DFT results

compound & system & functional & remark & molecular E$_{ads}$, negative for exothermic adsorption [eV] \\
\hline
a-Si$_3$N$_4$ slab terminated by NH$_2$ (4.3 nm⁻²) and NH (4.3 nm⁻²) & MoCl5 adsorbed on a full inhibitor layer of pinacolborane (bound by HBpin + H* → BC6H12O2* + H2; 1.7 per nm²), less one molecule per cell,, 1.16 nm² cell & optB88-vdW//r2SCAN+rVV10 & not checked against measurements; one patch of a glass that a learned potential made; the slab has a lower form & -1.76 \\